First-principles data

## O vacancy with 2 N in place of 2 O beside it near the interface of amorphous SiO2 on β-Ga2O3(-201), β-Ga₂O₃, 1.0 Å from interface 1
HISS results
remark: one site in one model; a metastable level in HSE06; involves a charge at which two N have bonded as N2 or its anion; the defect moves or rebonds away from this site; includes a wider rearrangement of the stack; the same calculation in HSE06 missed its lab check
ε(+4/+3) − E_VBM(β-Ga₂O₃): 2.88 eV
ε(+3/+2) − E_VBM(β-Ga₂O₃): 2.43 eV

## an O vacancy with added H near the interface of amorphous Al2O3 on β-Ga2O3(-201), 1.4 Å into the amorphous Al2O3 from interface 1
HISS results
remark: one site in one model; the passivant doesn't stay bonded at the defect; its depth differs with its charge; the same calculation in HSE06 missed its lab check
ε(+3/+1) − E_VBM(β-Ga₂O₃): 3.91 eV